{"formula": "Ce2ZrO6", "sg": "Immm", "case": "under biaxial strain of +1.5% in the (100) plane", "xc": "PBE", "largest Ce–ligand distance in the first coordination shell [angstrom]": 2.407, "out-of-plane strain ε_⊥ for the (100) orientation [%]": -1.390}
{"formula": "Th2CeO6", "sg": "Immm", "case": "ε_[001] = -1.6%, uniaxial", "xc": "r2SCAN", "largest Ce–ligand distance in the first coordination shell [angstrom]": 2.401}